Calculated properties

| Formula | Theory | Remark | Result |
|---|---|---|---|
| Au monomer on Al(110) | transition-state theory on PBEsol with r2SCAN+rVV10's prefactor | the same calculation in r2SCAN+rVV10 missed its lab check on barriers | site-to-site jump frequency per path along the easiest direction at 25 °C 65 s⁻¹; site-to-site jump frequency per path along the easiest direction at 100 °C 8500 s⁻¹; site-to-site jump frequency per path along the easiest direction at 250 °C 2.2e+06 s⁻¹; site-to-site jump frequency per path along the easiest direction at 400 °C 4.8e+07 s⁻¹ |
| single Ag adatom on Cu(110) with both in-plane lattice constants reduced by 1.5% | transition-state theory on RPBE with r2SCAN+rVV10's prefactor | not checked against measurements | site-to-site jump frequency per path along the easiest direction at 25 °C 1.6e+08 s⁻¹; site-to-site jump frequency per path along the easiest direction at 100 °C 1.1e+09 s⁻¹; site-to-site jump frequency per path along the easiest direction at 250 °C 8.8e+09 s⁻¹; site-to-site jump frequency per path along the easiest direction at 400 °C 2.9e+10 s⁻¹ |
| individual phosphorus atom on otherwise adsorbate-free W2N(001) with a tetragonal β-Mo2N-type lattice | transition-state theory on r2SCAN+rVV10 with rev-vdW-DF2's prefactor | this method missed its lab check on barriers; a lower route may have been missed; the slab's magnetism may be an artefact; the surface is metastable, as it has a lower form | site-to-site jump frequency per path along the easiest direction at 25 °C 9.2e-27 s⁻¹; site-to-site jump frequency per path along the easiest direction at 100 °C 6.5e-19 s⁻¹; site-to-site jump frequency per path along the easiest direction at 250 °C 5.7e-10 s⁻¹; site-to-site jump frequency per path along the easiest direction at 400 °C 5.2e-05 s⁻¹ |
| Fe/1T-HfS2 monolayer (single adatom) | transition-state theory on HSE06//r2SCAN+rVV10 with r2SCAN+rVV10's prefactor | the same calculation in r2SCAN+rVV10 missed its lab check on barriers; the program warned about an electronic state; may depend on the cell and k-mesh; assumes that the spin changes freely along the path | site-to-site jump frequency per path along the easiest direction at 25 °C 0.42 s⁻¹; site-to-site jump frequency per path along the easiest direction at 100 °C 190 s⁻¹; site-to-site jump frequency per path along the easiest direction at 250 °C 190000 s⁻¹; site-to-site jump frequency per path along the easiest direction at 400 °C 8.9e+06 s⁻¹ |
| Zr monomer on Au(111) | transition-state theory on RPBE with r2SCAN+rVV10's prefactor | the same calculation in r2SCAN+rVV10 missed its lab check on barriers; the adatom is metastable, as it's lower once it enters or rearranges the surface; only a scale, as the barrier is under 3 kT | site-to-site jump frequency per path along the easiest direction at 25 °C 1.1e+12 s⁻¹; site-to-site jump frequency per path along the easiest direction at 100 °C 1.4e+12 s⁻¹; site-to-site jump frequency per path along the easiest direction at 250 °C 1.9e+12 s⁻¹; site-to-site jump frequency per path along the easiest direction at 400 °C 2.2e+12 s⁻¹ |
| Os monomer on Pt(111) | transition-state theory on PBEsol with r2SCAN+rVV10's prefactor | the same calculation in r2SCAN+rVV10 missed its lab check on barriers | site-to-site jump frequency per path along the easiest direction at 25 °C 880000 s⁻¹; site-to-site jump frequency per path along the easiest direction at 100 °C 1.8e+07 s⁻¹; site-to-site jump frequency per path along the easiest direction at 250 °C 5.7e+08 s⁻¹; site-to-site jump frequency per path along the easiest direction at 400 °C 3.9e+09 s⁻¹ |
| single cobalt adatom on Mo(110) whose surface layer is a quarter Pd | transition-state theory on r2SCAN+rVV10 | not checked against measurements; functionals disagree on its spin; the added element's arrangement is assumed | site-to-site jump frequency per path along the easiest direction at 25 °C 270 s⁻¹; site-to-site jump frequency per path along the easiest direction at 100 °C 28000 s⁻¹; site-to-site jump frequency per path along the easiest direction at 250 °C 5.6e+06 s⁻¹; site-to-site jump frequency per path along the easiest direction at 400 °C 1.1e+08 s⁻¹ |
| isolated Ta adatom on the bare TiC(100) surface | transition-state theory on r2SCAN+rVV10 | this method missed its lab check on barriers | site-to-site jump frequency per path along the easiest direction at 25 °C 1.8e-05 s⁻¹; site-to-site jump frequency per path along the easiest direction at 100 °C 0.064 s⁻¹; site-to-site jump frequency per path along the easiest direction at 250 °C 700 s⁻¹; site-to-site jump frequency per path along the easiest direction at 400 °C 120000 s⁻¹ |
| Sn/1T-SnS2 monolayer (single adatom) | transition-state theory on PBEsol with r2SCAN+rVV10's prefactor | the same calculation in r2SCAN+rVV10 missed its lab check on barriers | site-to-site jump frequency per path along the easiest direction at 25 °C 4.1e+06 s⁻¹; site-to-site jump frequency per path along the easiest direction at 100 °C 6.1e+07 s⁻¹; site-to-site jump frequency per path along the easiest direction at 250 °C 1.3e+09 s⁻¹; site-to-site jump frequency per path along the easiest direction at 400 °C 7.5e+09 s⁻¹ |
| Ir monomer on Nb(110) | transition-state theory on PBEsol with r2SCAN+rVV10's prefactor | the same calculation in r2SCAN+rVV10 missed its lab check on barriers | site-to-site jump frequency per path along the easiest direction at 25 °C 27 s⁻¹; site-to-site jump frequency per path along the easiest direction at 100 °C 3500 s⁻¹; site-to-site jump frequency per path along the easiest direction at 250 °C 930000 s⁻¹; site-to-site jump frequency per path along the easiest direction at 400 °C 2e+07 s⁻¹ |
| isolated Cl adatom on the bare TaC(100) surface | transition-state theory on RPBE with r2SCAN+rVV10's prefactor | the same calculation in r2SCAN+rVV10 missed its lab check on barriers | site-to-site jump frequency per path along the easiest direction at 25 °C 3100 s⁻¹; site-to-site jump frequency per path along the easiest direction at 100 °C 190000 s⁻¹; site-to-site jump frequency per path along the easiest direction at 250 °C 2.2e+07 s⁻¹; site-to-site jump frequency per path along the easiest direction at 400 °C 3e+08 s⁻¹ |
| lone indium adatom on monolayer WSe2 | transition-state theory on r2SCAN+rVV10 | this method missed its lab check on barriers; only a scale, as the barrier is under 3 kT | site-to-site jump frequency per path along the easiest direction at 250 °C 1e+11 s⁻¹; site-to-site jump frequency per path along the easiest direction at 400 °C 1.7e+11 s⁻¹ |
| a single Pt adatom on graphene under 1.5% of biaxial tension | transition-state theory on r2SCAN+rVV10 | this method missed its lab check on barriers | site-to-site jump frequency per path along the easiest direction at 25 °C 2.2e+09 s⁻¹; site-to-site jump frequency per path along the easiest direction at 100 °C 8.7e+09 s⁻¹; site-to-site jump frequency per path along the easiest direction at 250 °C 4.2e+10 s⁻¹; site-to-site jump frequency per path along the easiest direction at 400 °C 9.9e+10 s⁻¹ |
| Hf monomer on Ta(100) | transition-state theory on PBEsol with r2SCAN+rVV10's prefactor | the same calculation in r2SCAN+rVV10 missed its lab check on barriers | site-to-site jump frequency per path along the easiest direction at 25 °C 1600 s⁻¹; site-to-site jump frequency per path along the easiest direction at 100 °C 100000 s⁻¹; site-to-site jump frequency per path along the easiest direction at 250 °C 1.1e+07 s⁻¹; site-to-site jump frequency per path along the easiest direction at 400 °C 1.6e+08 s⁻¹ |
| a single Cr adatom on Si(100)-(2×1), with one Cl on each dimer atom | transition-state theory on PBEsol with r2SCAN+rVV10's prefactor | the same calculation in r2SCAN+rVV10 missed its lab check on barriers; the adatom is metastable, as it's lower once it enters or rearranges the surface; only a scale, as the barrier is under 3 kT | site-to-site jump frequency per path along the easiest direction at 250 °C 5.2e+10 s⁻¹; site-to-site jump frequency per path along the easiest direction at 400 °C 9.7e+10 s⁻¹ |
| isolated Na adatom on H-covered Ru(0001) (1 ML H, fcc sites) | transition-state theory on r2SCAN+rVV10 | this method missed its lab check on barriers | site-to-site jump frequency per path along the easiest direction at 25 °C 4.9e+10 s⁻¹; site-to-site jump frequency per path along the easiest direction at 100 °C 1.2e+11 s⁻¹ |